Relaxed structures from a DFT study of Hf on Y's site next to interstitial H in Y2O3 (Ia-3); on the Y site with 6 O at a mean 2.28 Å

They can include metastable forms, forms that only their symmetry keeps from distorting, and reference structures, such as a clean host or a free molecule. Many lattices were held, and may come from another functional. Learned potentials proposed many of the starting structures, and made any amorphous part.

A supercell with the defect (1 H, 1 Hf, 96 O and 63 Y atoms, charge +1, net moment 1 μB), relaxed in HSE06:
161
Lattice="0 -10.6089 -10.6089 -10.6089 10.6089 0 10.6089 0 -10.6089" pbc="T T T"
O 6.786 -6.689 -20.181
O 9.567 -9.128 -19.836
O 1.38 -1.041 -19.736
Y 7.609 -5.325 -18.565
Y -2.305 -0.01 -18.563
Y 5.308 -2.649 -18.223
Y -0.023 2.647 -18.221
O 9.22 -6.369 -17.405
O 3.926 -4.26 -17.408
O 1.375 1.052 -17.414
O 6.349 -6.791 -17.301
O 1.04 -3.819 -17.294
O -1.044 -1.494 -17.293
O 6.781 -3.928 -16.953
O 3.818 -1.382 -16.964
O -1.489 1.382 -16.961
Y 7.95 -7.613 -15.905
Y 5.296 -5.312 -15.912
Y 2.657 -3.001 -15.925
Y -2.653 -2.307 -15.908
Y 0 -0.001 -15.916
Y 2.65 2.31 -15.924
O 3.803 -6.68 -14.861
O 9.118 -3.917 -14.855
O 1.49 -1.386 -14.87
O -3.818 1.38 -14.867
O -1.493 -3.928 -14.83
O 4.256 -3.816 -14.528
O -4.257 -1.488 -14.534
O 6.348 -1.482 -14.53
O 1.043 1.494 -14.54
O -1.043 3.824 -14.542
O 3.923 -9.562 -14.429
O 6.678 -6.352 -14.421
O 1.385 -4.264 -14.434
O -1.374 -1.052 -14.417
O 3.92 1.05 -14.43
Y 5.296 -7.96 -13.607
Y 0.026 -2.653 -13.616
Y -2.283 -5.317 -13.261
Y 3.002 -5.278 -13.262
Y -2.999 0.001 -13.264
Y 2.302 0.01 -13.268
Y 7.609 0.009 -13.262
Y -2.306 5.302 -13.258
Y 0.011 -7.953 -12.895
Y -5.3 -2.651 -12.918
Y 5.312 -2.646 -12.914
Y -0.002 2.655 -12.916
O -3.887 -4.259 -12.103
O 6.681 -4.264 -12.096
O -6.68 -1.043 -12.105
O 3.916 -1.045 -12.099
O -1.382 1.041 -12.095
O 1.38 4.262 -12.104
O 4.217 -6.798 -11.988
O 1.318 -6.222 -12.01
O 1.039 -1.482 -11.997
O -4.264 1.49 -11.989
O 6.354 1.5 -11.985
O 4.262 3.822 -11.992
O -1.043 6.796 -11.991
O -0.91 -3.913 -11.936
O 1.491 -9.191 -11.656
O -3.802 -1.392 -11.652
O 6.796 -1.376 -11.655
O 1.483 1.378 -11.651
O -1.492 3.921 -11.654
O 3.82 -3.92 -11.65
O -1.392 -6.624 -11.53
Y 2.649 -7.591 -10.601
Hf 0.003 -5.308 -10.619
Y 5.306 -5.301 -10.609
Y -2.649 -3.023 -10.627
Y -7.955 -2.304 -10.613
Y 2.649 -2.302 -10.636
Y -5.305 0 -10.612
Y -0.002 -0.001 -10.613
Y 5.303 0 -10.61
Y -2.655 2.303 -10.61
Y 7.956 2.303 -10.585
Y 2.65 3.002 -10.612
Y -0.001 5.304 -10.611
Y 5.302 5.301 -10.612
Y -2.651 7.607 -10.61
O 1.389 -3.99 -9.701
O -1.494 -1.423 -9.562
O -6.808 1.391 -9.572
O 3.81 1.376 -9.567
O -3.829 3.922 -9.565
O 1.491 6.686 -9.569
O -1.486 9.23 -9.571
O 0.914 -6.7 -9.3
O -1.321 -4.408 -9.248
O -4.215 -3.81 -9.231
O -6.346 -1.491 -9.233
O 4.251 -1.5 -9.236
O -1.048 1.474 -9.229
O 1.042 3.813 -9.229
O -4.263 6.788 -9.231
O 1.374 -1.09 -9.117
O -3.93 1.043 -9.118
O 6.69 1.047 -9.122
O -6.722 4.257 -9.121
O 3.926 4.265 -9.126
O -1.383 6.347 -9.119
Y -0.022 -2.668 -8.325
Y 5.296 2.648 -8.308
Y -5.309 2.65 -8.304
Y 0 7.955 -8.309
Y 2.289 -5.295 -7.966
Y -7.61 -0.002 -7.959
Y -2.308 0 -7.958
Y 2.995 -0.009 -7.959
Y -3.001 5.302 -7.956
Y 2.301 5.304 -7.961
Y -0.002 2.651 -7.61
Y -5.302 7.956 -7.613
O -3.92 -1.048 -6.792
O 1.379 1.044 -6.797
O -1.383 4.259 -6.782
O -6.692 6.343 -6.811
O -3.922 9.56 -6.793
H -1.484 -3.849 -6.723
O 1.069 -3.807 -6.73
O -1.029 -1.477 -6.696
O -6.354 1.488 -6.689
O 4.258 1.487 -6.689
O -4.262 3.811 -6.683
O 3.819 -1.381 -6.355
O -9.12 3.931 -6.399
O -1.494 1.38 -6.349
O 1.484 3.924 -6.348
O -3.813 6.682 -6.348
Y -0.016 -5.29 -5.319
Y -2.651 -2.297 -5.302
Y -5.307 0.002 -5.305
Y 0.003 0.01 -5.299
Y 5.304 -0.001 -5.308
Y 2.653 2.306 -5.31
Y -2.656 2.998 -5.302
Y -5.304 5.305 -5.306
Y 0.003 5.303 -5.309
Y -7.951 7.614 -5.31
O 1.495 -1.373 -4.261
O -3.819 1.383 -4.259
O -6.798 3.928 -4.266
O 1.044 1.507 -3.913
O -1.046 3.813 -3.89
O -6.348 6.798 -3.93
O -1.378 -1.038 -3.814
O -3.914 4.264 -3.803
O -9.232 6.353 -3.836
Y 0.004 -2.647 -2.999
Y -5.309 2.654 -3.001
Y 2.31 0.006 -2.655
Y -7.612 5.307 -2.659
O -1.378 1.087 -1.495
O -9.562 9.134 -1.383
O -6.781 6.687 -1.049
Y -10.608 10.607 0.001
